First-principles data

- FeIr6Al (P4/mmm), spins up-up-down: vdW-DF-cx density of electronic states g(E) within roughly 0.4 eV on either side of the Fermi level 0.963 states/eV per atom, degree of spin polarisation around EF 5.14 %, largest atomic spin magnetic moment 2.230 μB